First-principles data

C2 Ge2 Si3 Sn1 (space group No. 25), arsenic at the germanium position (As_Ge) (2-fold site), biaxially strained by +3% in the ordered crystal's own (001) plane, 1 out of 8
functional: LDA
DOS within ~0.4 eV of EF: 0.233 states/eV per atom

HfNbC2 (space group P4/mmm), Zr substituting for Hf, 1 in 8
functional: PW91
DOS within ~0.4 eV of EF: 0.280 states/eV per atom